Simulation summary

| crystal | space group | method | net magnetic moment μ [μB/atom] |
|---|---|---|---|
| GdZnI5 | P4/n | r2SCAN | 0.0 |
| Mg4VO5 | I4/m | r2SCAN | 0.0 |